- gas-phase ion-pair dissociation e⁻ + MoClBr → MoCl⁺ + Br⁻ + e⁻: r2SCAN-D4//ωB97X-D3(BJ) (remark: not checked against measurements) thermochemical reaction threshold ΔE(0 K) 8.37 eV
- gas-phase dissociative ionization e⁻ + InMe(SMe) → In(SMe) + CH3⁺ + 2 e⁻: CCSD(T)//ωB97X-D3(BJ) (remark: not checked against measurements) thermochemical reaction threshold ΔE(0 K) 10.63 eV
- the gas-phase dissociative electron attachment e⁻ + SiS2 → SiS⁻ + S: r2SCAN-D4//ωB97X-D3(BJ) (remark: not checked against measurements) thermochemical reaction threshold ΔE(0 K) 3.02 eV
- gas-phase DI channel e⁻ + VH2 → 2e⁻ + VH⁺ + H: PBE0-D3(BJ)//ωB97X-D3(BJ) (remark: not checked against measurements) thermochemical reaction threshold ΔE(0 K) 9.45 eV
- gas-phase ion-pair dissociation e⁻ + CoF4 → CoF3⁺ + F⁻ + e⁻: ωB97M-V//ωB97X-D3(BJ) (remark: not checked against measurements; a ground state's spin is unsure) thermochemical reaction threshold ΔE(0 K) 11.51 eV
- electron-attachment-induced cleavage of vapor-phase HfH3 into neutral HfH2 and the atomic hydrogen anion: CCSD(T)//ωB97X-D3(BJ) (remark: not checked against measurements) thermochemical reaction threshold ΔE(0 K) 2.40 eV
- NiPr2⁻ + SnCl3 fragmentation channel in DEA to gaseous SnCl3(NiPr2): B2GP-PLYP-D3(BJ)//ωB97X-D3(BJ) (remark: not checked against measurements) thermochemical reaction threshold ΔE(0 K) 1.87 eV
- dissociative electron capture by gaseous CClI to give CCl⁻ and atomic iodine: B2GP-PLYP-D3(BJ)//ωB97X-D3(BJ) (remark: not checked against measurements) thermochemical reaction threshold ΔE(0 K) 0.70 eV
- the gas-phase dissociative electron attachment e⁻ + ZnEt(OMe) → ZnEt + OCH3⁻: B2GP-PLYP-D3(BJ)//ωB97X-D3(BJ) (remark: not checked against measurements) thermochemical reaction threshold ΔE(0 K) 2.16 eV
- the gas-phase ion-pair formation e⁻ + Zn(NHMe) → Zn⁺ + NHMe⁻ + e⁻: B2GP-PLYP-D3(BJ)//ωB97X-D3(BJ) (remark: not checked against measurements) thermochemical reaction threshold ΔE(0 K) 9.60 eV
- the gas-phase dissociative electron attachment e⁻ + SiF3(Me-amd) → SiF2(Me-amd) + F⁻, Me-amd: N,N'-dimethylacetamidinato: ωB97M-V//ωB97X-D3(BJ) (remark: not checked against measurements) thermochemical reaction threshold ΔE(0 K) 3.63 eV
- the gas-phase ion-pair formation e⁻ + InBr3 → InBr2⁺ + Br⁻ + e⁻: B2GP-PLYP-D3(BJ)//ωB97X-D3(BJ) (remark: not checked against measurements) thermochemical reaction threshold ΔE(0 K) 7.69 eV
- electron-impact ion-pair formation from gas-phase CF3OO yielding CF3⁺ and O2⁻, parent molecule: trifluoromethylperoxyl radical: ωB97M-V//ωB97X-D3(BJ) (remark: not checked against measurements) thermochemical reaction threshold ΔE(0 K) 10.24 eV
- gas-phase dissociative ionization e⁻ + nPrCHO → CH3CH2CH2CO + H⁺ + 2 e⁻, parent molecule: butanal: ωB97M-V//ωB97X-D3(BJ) thermochemical reaction threshold ΔE(0 K) 17.20 eV
- gas-phase dissociative ionization e⁻ + HfCpH → HfH + Cp⁺ + 2 e⁻: CCSD(T)//ωB97X-D3(BJ) (remark: not checked against measurements; a ground state's spin is unsure; a structure keeps a stray imaginary mode) thermochemical reaction threshold ΔE(0 K) 12.90 eV
- the gas-phase ion-pair formation e⁻ + GeMe3(SMe) → GeMe3⁺ + SMe⁻ + e⁻: ωB97M-V//ωB97X-D3(BJ) (remark: not checked against measurements) thermochemical reaction threshold ΔE(0 K) 7.81 eV
- the gas-phase dissociative electron attachment e⁻ + WCl2(NH2) → WCl2⁻ + NH2: B2GP-PLYP-D3(BJ)//ωB97X-D3(BJ) (remark: not checked against measurements; a ground state's spin is unsure) thermochemical reaction threshold ΔE(0 K) 2.31 eV
- the gas-phase dissociative ionization e⁻ + WCp(CO)2 → WCp(CO) + CO⁺ + 2 e⁻: PBE0-D3(BJ)//ωB97X-D3(BJ) (remark: not checked against measurements; a ground state's spin is unsure) thermochemical reaction threshold ΔE(0 K) 16.60 eV
- the gas-phase dissociative electron attachment e⁻ + C6F14 → CF3CFCF2CF2CF2CF3 + F⁻, parent molecule: perfluorohexane: r2SCAN-D4//ωB97X-D3(BJ) (remark: not checked against measurements) thermochemical reaction threshold ΔE(0 K) 1.45 eV
- the gas-phase dissociative electron attachment e⁻ + GeMeF3 → GeF3 + CH3⁻: PBE0-D3(BJ)//ωB97X-D3(BJ) (remark: not checked against measurements) thermochemical reaction threshold ΔE(0 K) 3.65 eV
- gas-phase DI channel e⁻ + NiHI → 2e⁻ + NiH⁺ + I: r2SCAN-D4//ωB97X-D3(BJ) (remark: not checked against measurements; an electronic state is unsure) thermochemical reaction threshold ΔE(0 K) 11.12 eV
- electron-attachment-induced cleavage of vapor-phase RuF3Cl into neutral RuF2Cl and the atomic fluorine anion: CCSD(T)//ωB97X-D3(BJ) (remark: not checked against measurements; some of this molecule's thresholds have a large triples correction; a ground state's spin is unsure) thermochemical reaction threshold ΔE(0 K) -0.18 eV
- gas-phase dissociative ionization e⁻ + Ta(NtBu)(NH2)3 → Ta(NH2)3 + NtBu⁺ (rearranged) + 2 e⁻: PBE0-D3(BJ)//ωB97X-D3(BJ) (remark: not checked against measurements) thermochemical reaction threshold ΔE(0 K) 12.03 eV
- the gas-phase dissociative ionization e⁻ + APTES → CH3CH2OSi(CH2CH2CH2)(OCH2CH3)2 + NH2⁺ + 2 e⁻, parent molecule: (3-aminopropyl)triethoxysilane: PBE0-D3(BJ)//ωB97X-D3(BJ) (remark: not checked against measurements) thermochemical reaction threshold ΔE(0 K) 14.63 eV